Calculated properties

| crystal | functional | remark | standard deviation over sites of the effective correlation energy U [eV] |
|---|---|---|---|
| substitutional N at the O site in low-density amorphous InGaZnO₄ (ρ = 5.24 g/cm³) | HSE06 (relaxed in HSE06) | a learned potential made the glass; not checked against measurements, and a related check on crystals missed | 0.53 |